First-principles data

Os on Zr's site in monoclinic ZrO2 (space group P21/c) (charge +1, spin 3/2, about C1 symmetry, nucleus: Os with 6 O at 1.90 to 2.04 Å, part of the defect and with the most spin) was studied in r²SCAN on HSE06 geometries (remark: transition-metal guests' couplings missed their lab check; the orbital term is left out, and may be large; the isotropic part lacks core polarization; in a test radical the isotropic part was over 25% off the all-electron value), where its axial ¹⁸⁹Os hyperfine coupling b (A∥ = a + 2b) equals 4.56 MHz.